Calculated properties

## amorphous phase of In-Ga-Zn-O with 1:2:1 cation stoichiometry, O atom (bonded to 3 Ga and 1 Zn; 3.10 Å from the defect) at interstitial H (charge +1; as a hydroxyl; nearest metals Ga at 2.4 Å, Ga at 2.5 Å, Zn at 2.9 Å, In at 3.1 Å and Ga at 3.2 Å)
r²SCAN results
remark: not checked against measurements; a learned potential made the glass; without the cell's charged background, about 0.2 eV higher per unit of positive charge; with the core hole its sign may differ
ΔE_B(O 1s, initial state) with respect to the pristine-film O average: -0.04 eV
O 1s binding energy shift in the initial-state approximation, relative to the same atom without the defect: 0.01 eV

## amorphous GaZnO_x (Ga/Zn = 1/1), O atom (bonded to 2 Ga and 1 Zn; 3.41 Å from the defect) at an O vacancy holding one H (charge +1; as H on metal; the missing O was bonded to 3 Ga; nearest metals Ga at 1.9 Å, Ga at 2.4 Å, Ga at 2.8 Å, Zn at 2.9 Å and Zn at 3.4 Å)
HSE06 on r²SCAN geometries results
remark: such values missed their lab check; a learned potential made the glass
C_Q(¹⁷O): 4.94 MHz